HSE06 hybrid DFT gives InGaPAs (P3m1) (on the lattice of InAlPAs) a calculated minimum direct band gap of 1.098 eV.
r2SCAN0 gives F6 Lu1 Rh1 (R-3, #148) a calculated minimum direct band gap of 5.881 eV.